r2SCAN+rVV10 predicts that GaMe3 adsorbed on bare Ru(0001) (intact molecule, surface coverage 0.99 nm^-2) (remark: at best metastable, as a reacted form is lower in r2SCAN+rVV10) has a closest bonding distance of adsorbate Ga to surface Ru of 2.58 Å, a closest bonding distance of adsorbate C to surface Ru of 2.55 Å, a largest adsorption-induced change in Ga-C bond length of 0.066 Å and a largest adsorption-induced change in C-H bond length of 0.021 Å.
r2SCAN+rVV10 gives GaEt3 adsorbed on bare RuAl(110) (intact molecule, surface coverage 1.00 nm^-2) (remark: partly dissociated, with a bond stretched by over 18%; at best metastable, as a reacted form is lower in r2SCAN+rVV10) a closest bonding distance of adsorbate Ga to surface Ru of 2.53 Å, a closest bonding distance of adsorbate Ga to surface Al of 2.64 Å, a closest bonding distance of adsorbate C to surface Ru of 2.29 Å, a closest bonding distance of adsorbate H to surface Ru of 2.02 Å, a largest adsorption-induced change in Ga-C bond length of 0.414 Å and a largest adsorption-induced change in C-H bond length of 0.037 Å.